Calculated properties

Q: What does r²SCAN give for Rb4Ge(P2S6)2 in C2/c?
A: The cohesive energy is 3.46 eV per atom.

Task: estimate the r²SCAN result for η-TiNi3 in P63/mmc.
Answer: cohesive energy 5.11 eV per atom

Q: What does RPA give for Hf3Si2 in P4/mbm (on the r2SCAN structure)?
A: The cohesive energy is 6.33 eV per atom.

Task: estimate the r²SCAN result for silver tungsten oxide (Ag2WO4) in Pnn2.
Answer: cohesive energy 4.99 eV per atom

Q: What does r²SCAN give for Hg3AsS4Cl in P6_3mc?
A: The cohesive energy is 2.24 eV per atom.

Task: estimate the r²SCAN result for A15 niobium stannide in Pm-3n.
Answer: cohesive energy 5.87 eV per atom

Q: What does AFQMC give for monoclinic Li2ZrO3 in C2/c (on the r2SCAN structure)?
A: The cohesive energy is 5.95 eV per atom.

Q: What does r²SCAN give for Cs2AgVS4 in Fddd?
A: The cohesive energy is 3.76 eV per atom.

Q: What does RPA give for ScAu2 in I4/mmm (on the r2SCAN structure)?
A: The cohesive energy is 4.33 eV per atom.

Q: What does RPA give for B33 HfPt in Cmcm (on the r2SCAN structure)?
A: The cohesive energy is 7.11 eV per atom.

Task: estimate the r2SCAN+rVV10 result for lanthanum zirconate pyrochlore.
Answer: cohesive energy 7.52 eV per atom

Q: What does r²SCAN give for malayaite (CaSnSiO5)?
A: The cohesive energy is 5.75 eV per atom.